Computed values

Calculations on the reaction Ru(tmm)(CO)3 → Ru(tmm)(CO)2* + CO* (Ru(tmm)(CO)3 = tricarbonyl(trimethylenemethane)ruthenium) at a full inhibitor layer of butanoic acid (bound by nPrCOOH → C4H7O2* + ½ H2; 5.6 per nm²) on bare TiN(100) (1.78 nm² cell, gas at 10 Pa) with transition-state theory on r2SCAN+rVV10 (remark: not checked against measurements; from a constrained structure, not a true saddle; its electronic state is in doubt; with estimated vibrations) yield an Arrhenius activation energy at 250 °C, relative to the adsorbed state of 4.62 eV, a log10 of the prefactor of the reaction from the adsorbed state in s⁻¹ at 250 °C of 11.3 and a log10 of the rate constant from the adsorbed state in s⁻¹ at 250 °C of -33.3.
Calculations on the reaction Hf(NMe2)4 → C8H23HfN4* + H* (by C-H scission; Hf(NMe2)4 = tetrakis(dimethylamido)hafnium) at a full inhibitor layer of butyltrihydroxysilane (bound by Si(nBu)(OH)3 → SiC4H11O3* + ½ H2; 5.4 per nm²), less one molecule per cell, on bare copper(111) (1.48 nm² surface unit cell, gas-phase pressure of 10 Pa) with transition-state theory on rev-vdW-DF2//r2SCAN+rVV10 (remark: not checked against measurements; from a constrained structure, not a true saddle; the inhibitors move aside, over an unknown barrier; the reference layer relaxed to a lower form; with estimated vibrations) yield an Arrhenius activation energy at 250 °C, relative to the adsorbed state of 3.48 eV, a log10 of the rate constant from the adsorbed state in s⁻¹ at 250 °C of -23.6 and a log10 of the reactive sticking coefficient at 250 °C of -38.9.
With transition-state theory on optB88-vdW//r2SCAN+rVV10, we obtain for the reaction Ru(EtCp)2 → RuC14H17* + H* (Ru(EtCp)2 = bis(ethylcyclopentadienyl)ruthenium) at a full inhibitor layer of butanethiol (bound by BuSH → C4H9S* + H*; 0.7 per nm²) on dried amorphous SiO2, with strained, exposed Si and 1.4 free OH per nm² (1.45 nm² cell, gas at 10 Pa) (remark: not checked against measurements; from a constrained structure, not a true saddle; one patch of a glass that a learned potential made; the slab has a lower form; with estimated vibrations) an Arrhenius activation energy at 250 °C, relative to the adsorbed state of 2.03 eV, a log10 of the rate constant from the adsorbed state in s⁻¹ at 250 °C of -8.5, a log10 of the back-reaction rate constant in s⁻¹ at 250 °C of 3.7 and a lg(rf / s⁻¹) per site, reverse reaction excluded, T = 250 °C of -12.7.
Calculations on the reaction [C6H6N]* + Hf(OiPr)4 → OiPr* + [C6H6N]Hf(OiPr)3 (Hf(OiPr)4 = tetraisopropoxohafnium) at a full inhibitor layer of aniline (bound by aniline + OH* → C6H6N* + H2O; 4.2 per nm²) on amorphous HfO2 with 6.7×10¹⁴ OH/cm² (1.19 nm² surface unit cell, gas-phase pressure of 10 Pa) with transition-state theory on rev-vdW-DF2//r2SCAN+rVV10 (remark: not checked against measurements; crowded by its periodic images; from a constrained structure, not a true saddle; one patch of a glass that a learned potential made; with estimated vibrations) yield an Arrhenius activation energy at 250 °C, relative to the adsorbed state of 1.79 eV and a log10 of the rate constant from the adsorbed state in s⁻¹ at 250 °C of -6.4.
With transition-state theory on rev-vdW-DF2//r2SCAN+rVV10, we obtain for the reaction SiH2(NEt2)2 → SiH(NEt2)2* + H* (SiH2(NEt2)2 = bis(diethylamino)silane) at a full inhibitor layer of butanethiol (bound by BuSH → C4H9S* + ½ H2; 6.1 per nm²), less one molecule per cell, on bare tungsten(110) (1.48 nm² surface unit cell, gas-phase pressure of 10 Pa) (remark: not checked against measurements; from a constrained structure, not a true saddle; the inhibitors move aside, over an unknown barrier; the reference layer relaxed to a lower form; the top may be a constrained point on the way into the layer; with estimated vibrations) an Arrhenius activation energy at 250 °C, relative to the adsorbed state of 3.64 eV, a log10 of the rate constant from the adsorbed state in s⁻¹ at 250 °C of -23.2 and a log10 of the reactive sticking coefficient at 250 °C of -37.8.
With transition-state theory on rev-vdW-DF2//r2SCAN+rVV10, we obtain for the reaction Ru(tmm)(CO)3 → Ru(tmm)(CO)2* + CO* (Ru(tmm)(CO)3 = tricarbonyl(trimethylenemethane)ruthenium) at a full inhibitor layer of acetone (bound by acetone → C3H5O* + ½ H2; 4.4 per nm²) on bare ruthenium(0001) (1.57 nm² surface unit cell, gas-phase pressure of 10 Pa) (remark: not checked against measurements; from a constrained structure, not a true saddle; the inhibitors move aside, over an unknown barrier; the top may be a constrained point on the way into the layer; with estimated vibrations) an Arrhenius activation energy at 250 °C, relative to the adsorbed state of 0.51 eV, a log10 of the rate constant from the adsorbed state in s⁻¹ at 250 °C of 7.9, a log10 of the back-reaction rate constant in s⁻¹ at 250 °C of -5.0 and a log10 of the reactive sticking coefficient at 250 °C of -4.8.